formula & method & remark & result \\
\hline
As–Sb–Se glass (33 at.% As, 16 at.% Sb and 51 at.% Se) & r²SCAN+rVV10 & a learned potential made the glass & mass density (ρ) 4.793 g/cc; E-modulus 16.7 GPa; mean coordination 2.55; average bond distance 2.522 angstrom; formation energy relative to the pure elements -0.0668 eV atom⁻¹ \\
amorphous Ge5Te82Se13 & r²SCAN+rVV10 & a learned potential made the glass & mass density (ρ) 5.519 g/cc; E-modulus 19.0 GPa; mean coordination 2.30; average bond distance 2.752 angstrom; formation energy relative to the pure elements 0.0884 eV atom⁻¹ \\
Ge–Sb–Te glass (22 at.% Ge, 13 at.% Sb and 65 at.% Te) & r²SCAN with HSE06's shift & a learned potential made the glass & refractive index at a wavelength of 1550 nm 4.961 \\
LaSiAlOx glass (La:Si:Al = 45:35:20) & r²SCAN with HSE06's shift & a learned potential made the glass & refractive index at a wavelength of 633 nm 1.804 \\
tin silicon hafnium oxide glass (Si/(Sn+Si+Hf) = 0.2, Hf/(Sn+Si+Hf) = 0.11) & r²SCAN with HSE06's shift & a learned potential made the glass & calculated E_g (Tauc) 3.03 eV; refractive index at a wavelength of 633 nm 1.931 \\
BiBaLaNbOx glass (Bi:Ba:La:Nb = 38:29:23:10) & r²SCAN with HSE06's shift & a learned potential made the glass & calculated E_g (Tauc) 3.51 eV; refractive index at a wavelength of 633 nm 2.061 \\
SiMgOx glass (Si:Mg = 70:30) & r2SCAN & a learned potential made the glass & energy of formation (E_form) -2.903 eV atom⁻¹ \\
Si-B-O-N glass (cation ratio Si:B = 95:5, N/(N+O) = 0.62) & r²SCAN+rVV10 & a learned potential made the glass & mass density (ρ) 2.781 g/cc; E-modulus 181 GPa; average coordination number of the cations 3.95; average bond distance 1.695 angstrom; formation energy relative to the pure elements -1.68 eV atom⁻¹ \\
InSnSiOx glass (In:Sn:Si = 35:35:30) & r2SCAN & a learned potential made the glass & static dielectric constant 12.2 \\
Al-Si-O-N glass (cation ratio Al:Si = 66:34, N/(N+O) = 0.16) & r²SCAN with HSE06's shift & a learned potential made the glass & calculated E_g (Tauc) 5.46 eV; refractive index at a wavelength of 633 nm 1.694 \\
AlMgSiOx glass (Al:Mg:Si = 70:25:5) & r²SCAN with HSE06's shift & a learned potential made the glass & calculated E_g (Tauc) 5.26 eV; refractive index at a wavelength of 633 nm 1.656 \\
TiLaAlOx glass (Ti:La:Al = 57:31:12) & r²SCAN with HSE06's shift & a learned potential made the glass & calculated E_g (Tauc) 4.35 eV; refractive index at a wavelength of 633 nm 2.171 \\
tantalum lanthanum oxide glass (La/(Ta+La) = 0.12) & r²SCAN with HSE06's shift & a learned potential made the glass & calculated E_g (Tauc) 4.74 eV; refractive index at a wavelength of 633 nm 2.071 \\
SnInZnWOx glass (Sn:In:Zn:W = 36:32:24:8) & r2SCAN & a learned potential made the glass & static dielectric constant 16.4 \\
InZnSnGaOx glass (In:Zn:Sn:Ga = 44:31:13:12) & r²SCAN+rVV10 & a learned potential made the glass & mass density (ρ) 6.422 g/cc; E-modulus 114 GPa; average coordination number of the cations 5.14; average bond distance 2.077 angstrom; formation energy relative to the pure elements -1.75 eV atom⁻¹ \\
Si-Ca-Y-O-N glass (cation ratio Si:Ca:Y = 50:32:18, N/(N+O) = 0.24) & r²SCAN+rVV10 & a learned potential made the glass & mass density (ρ) 3.344 g/cc; E-modulus 102 GPa; average coordination number of the cations 5.14; average bond distance 2.110 angstrom; formation energy relative to the pure elements -2.84 eV atom⁻¹ \\